r2SCAN gives a free-standing 1.76 nm thick (11-20) film of Ru (P63/mmc) (13 atomic layers) (remark: this method missed its lab check on elements' work functions; magnetic here, unlike the bulk, perhaps spuriously) a work function of 4.34 eV.
r2SCAN+rVV10 gives an inhibitor layer of iodoethane (bound by EtI → C2H5* + I*) on bare Cu(111) surface (1.48 nm² surface unit cell, packing density 0.7 molecules/nm²) a work function of 4.59 eV.
r2SCAN on rescaled PBEsol geometries predicts that a free-standing (110) slab, 0.8 nm thick, of Co-Al compound CoAl (Pm$\bar{3}$m) (4-atomic-layer slab, ordered F adsorption on the top side at a coverage of 8.9 × 10¹⁴ atoms/cm²) (remark: this method missed its lab check on elements' work functions) has a work function (mean of the top and bottom faces) of 5.00 eV.
r2SCAN+rVV10 predicts that Mg adatom on free-standing graphene with a divacancy (relaxed adsorbed position, 70 atoms per periodic cell of the sheet) has a work function (on the atom's side) of 3.86 eV.
PBEsol on rescaled r2SCAN geometries predicts that a suspended 2.11 nm diameter [100]-oriented nanowire of Al (Fm$\bar{3}$m) (88 atoms/cell) (remark: this method missed its lab check on elements' work functions) has a work function of 4.25 eV.
rev-vdW-DF2 gives an adlayer of MoCp on Mo(321) (cell cross-section 1.11 nm^2) (remark: at best metastable in rev-vdW-DF2; lies above a mixture of thinner and denser layers in rev-vdW-DF2) a work function (5.4 per nm²) of 4.04 eV and a mean Bader charge per adsorbate (5.4 per nm²) of -0.13 e.
RPBE on rescaled r2SCAN geometries gives a suspended 0.77 nm diameter [100]-oriented nanowire of nickel silicide (NiSi) (Pnma) (modeled as a periodic Ni$_{10}$Si$_{10}$ cell of 20 atoms) (remark: this method missed its lab check on elements' work functions; partly reconstructed from the ideal cut) a work function of 4.42 eV.
rev-vdW-DF2 gives an adlayer of SiF on the Si termination of CoSi$_2$(111) (cell cross-section 1.12 nm^2) (remark: at best metastable in rev-vdW-DF2; lies above a mixture of thinner and denser layers in rev-vdW-DF2) a work function (12.6 per nm²) of 6.46 eV and a mean Bader charge per adsorbate (12.6 per nm²) of 0.09 e.
RPBE on rescaled r2SCAN geometries predicts that a free-standing (111) slab, 3.11 nm thick, of Ir (Fm$\bar{3}$m) (14 monolayers) (remark: this method missed its lab check on elements' work functions) has a work function of 5.35 eV.
r2SCAN+rVV10 gives a rearranged form of bare C54-TiSi2(001), after adsorbing 15.3 H per nm² (1.57 nm² cell) (remark: a rebuilt layer, which a real surface needn't reach) a work function of 4.21 eV and a change in work function from the unmodified surface of -0.30 eV.
RPBE on rescaled r2SCAN geometries predicts that a free-standing 3.11 nm thick (111) film of NiSi2 (Fm-3m) (30 atomic layers, both faces Si-terminated and cut 0.78 Å above the next Ni layer) (remark: this method missed its lab check on elements' work functions) has a work function of 4.50 eV.
r2SCAN+rVV10 gives a full inhibitor layer of 1-hexyne (bound by BuCCH → C6H9* + ½ H2) on bare W(110) surface (1.48 nm² surface unit cell, packing density 5.4 molecules/nm²) (remark: the full layer's count is a toss-up) a work function of 3.54 eV.